{"formula": "ZrTi2Sn2S10", "case": "sheet", "xc": "N12", "electron affinity (EA) [eV]": 5.7}
{"formula": "ordered GaSe0.5S0.5", "sg": "Pmn21", "case": "sheet, 2-layer slab", "xc": "HSE06+D3", "electron affinity (EA) [eV]": 3.5}
{"formula": "Cu2SiS2Se", "sg": "Imm2", "case": "(010)-oriented surface, 5.5-Å-thick slab", "xc": "mBEEF", "electron affinity (EA) [eV]": 4.1}
{"formula": "HfCs2Cl4Br2", "sg": "C2/m", "case": "(110)-oriented surface, 12.7-Å-thick slab", "xc": "LDA", "electron affinity (EA) [eV]": 2.6}